## beta-Ga$_2$O$_3$, Si incorporated on the Ga sublattice adjacent to Ti incorporated on the Ga sublattice, net charge +1, spin state S = 1/2, lattice sites: Ga (4 × O, d$_{avg}$ = 1.84 Å) and Ga (6 × O, d$_{avg}$ = 2.00 Å), symmetry ~Cs
PBEsol on HSE06 geometries results
summed spin population Σρ(Ga): 0.14 electrons
summed spin population Σρ(O): 0.20 electrons
summed spin population Σρ(Si): 0.00 electrons
summed spin population Σρ(Ti): 0.65 electrons

## wurtzite GaN (space group P63mc), K on Ga's site, charge +1, spin 3/2, about Cs symmetry
r2SCAN on HSE06 geometries results
remark: a state with opposed spins is lower; the ground state is unsure
summed spin population Σρ(Ga): -0.07 electrons
summed spin population Σρ(K): 0.11 electrons
summed spin population Σρ(N): 2.96 electrons

## Ga1 P1, Hg incorporated on the Ga sublattice, charge state 0, total spin 1/2, point group approx. Cs
r2SCAN on HSE06 geometries results
remark: probably depends on the cell's size; sensitive to the k-mesh
summed spin population Σρ(Ga): 0.08 electrons
summed spin population Σρ(Hg): 0.04 electrons
summed spin population Σρ(P): 0.88 electrons

## alpha-quartz SiO2 (space group P3221), Ga on Si's site next to interstitial Na, charge +1, spin 1/2, about C1 symmetry
PBEsol on HSE06 geometries results
remark: HSE06, which gave the structure, may spread the hole too far
summed spin population Σρ(Ga): -0.01 electrons
summed spin population Σρ(Na): 0.00 electrons
summed spin population Σρ(O): 1.02 electrons
summed spin population Σρ(Si): -0.01 electrons